{"compound": "RuAl", "space_group": "#221", "system": "dissolved Mn, rich limits set by the pure elements or spontaneous vacancies, ignoring other compounds", "method": "PBEsol on r2SCAN geometries", "remark": "the same calculation in r2SCAN missed its lab check; this route is in doubt", "equilibrium activation energy for diffusion by the Ru vacancy mechanism, relative to its most stable site (Ru-rich limit) [eV]": 4.73, "Q (V_Al mechanism, equilibrium, Ru-rich, from the most stable site) [eV]": 6.75, "Q (V_Ru mechanism, equilibrium, Al-rich, from the most stable site) [eV]": 2.82, "equilibrium activation energy for diffusion by the Al vacancy mechanism, relative to its most stable site (Al-rich limit) [eV]": 9.85}